wurtzite GaN (P63mc), Ca on Ga's site next to Ge on Ga's site, charge +1, spin 1/2, about C1 symmetry, nucleus: Ga with 4 N at 1.92 to 1.96 Å, 1.96 Å from the atom with the most spin, the higher in isotropic coupling's size of 2 such; HSE; ⁶⁹Ga quadrupolar coupling constant C<sub>Q</sub>: 20.8 MHz; EFG asymmetry (V<sub>xx</sub> − V<sub>yy</sub>)/V<sub>zz</sub>: 0.46; ∫(ρ↑ − ρ↓) dV over the atom's Voronoi cell: -0.008 electrons; N<sub>s</sub>↑ − N<sub>s</sub>↓ in the atom's PAW sphere: -0.006 electrons; atomic p spin population ρ<sub>p</sub> (PAW sphere): -0.012 electrons; atomic d spin population ρ<sub>d</sub> (PAW sphere): 0.008 electrons